DFT results

DD-PBE0 on HSE06 geometries predicts that the Si_Hf-V_Hf associate in monoclinic HfO₂ (space group P2₁/c) (defect charge -3, electron spin 1/2, point symmetry ~C1) has an integrated spin density summed over all Hf sites of -0.02 electrons, an integrated spin density summed over all O sites of 1.02 electrons and an integrated spin density summed over all Si sites of 0.00 electrons.
DD-PBE0 on HSE06 geometries predicts that a La_Hf center in monoclinic HfZrO₄ (space group Pc) (polar orthorhombic phase, Hf and Zr in alternate (001) planes, charge +1, spin 1, about C1 symmetry) (remark: a lower, rearranged state exists; the defect's images may have set the spin's place) has an integrated spin density summed over all Hf sites of -0.04 electrons, an integrated spin density summed over all La sites of 0.04 electrons, an integrated spin density summed over all O sites of 2.02 electrons and an integrated spin density summed over all Zr sites of -0.02 electrons.